Calculated properties

r2SCAN+rVV10 run on Pb6InTe8 in R-3 finished: shear modulus G = 4 GPa, Young's modulus (Y) = 11 GPa
r2SCAN+rVV10 run on HfSbTe in Immm finished: shear modulus G = 56 GPa, Young's modulus (Y) = 138 GPa
r2SCAN+rVV10 run on NaSbSnTe3 in P3m1 finished: shear modulus G = 21 GPa, Young's modulus (Y) = 52 GPa
r2SCAN+rVV10 run on In2NSc4 in I4/mmm finished: shear modulus G = 28 GPa, Young's modulus (Y) = 77 GPa
r²SCAN run on Ge2Na2S6Zn in Cc finished: shear modulus G = 15 GPa, Young's modulus (Y) = 37 GPa
r²SCAN run on Gd2LuNi9 in R-3m finished: shear modulus G = 59 GPa, Young's modulus (Y) = 156 GPa
r²SCAN run on CGa2Nb4 in F-43m finished: shear modulus G = 115 GPa, Young's modulus (Y) = 291 GPa
r²SCAN run on Nb7Zn6 in R-3m finished: shear modulus G = 88 GPa, Young's modulus (Y) = 224 GPa
r²SCAN run on Co13Fe4Nd2 in R3m finished: shear modulus G = 51 GPa, Young's modulus (Y) = 136 GPa
r²SCAN run on MgO8Zn7 in Cm finished: shear modulus G = 43 GPa, Young's modulus (Y) = 117 GPa
r2SCAN+rVV10 run on CdNa2O8S2 in C2/c finished: shear modulus G = 28 GPa, Young's modulus (Y) = 72 GPa
r2SCAN+rVV10 run on chalcopyrite N2NaP finished: shear modulus G = 92 GPa, Young's modulus (Y) = 228 GPa